Ba-substituted perovskite SrTiO3 (1 Ba on Sr sites per 4 formula units), (001) film at +3% biaxial strain, space group Pm, pseudocubic axes a ≤ b, single domain at 0 K and fixed strain by PBEsol (remark: the same calculation in r2SCAN+rVV10 missed its lab check; for one orientation of the dopants; the cell is polar, so this may be a frozen ferroelectric's response; omits the quantum motion that keeps real SrTiO3 non-polar) => effective out-of-plane k value over ±1 MV/cm 66.8, out-of-plane ΔP at 1 MV/cm 5.82 μC cm⁻², energy-storage density W at 1 MV/cm normal to the film 2.87 J/cm³